Calculated properties

## Ru5Ni (P4/mmm), on the lattice of Fe5Ni
optB88-vdW results
density of states within about 0.2 eV of the Fermi level: 1.002 states/eV per atom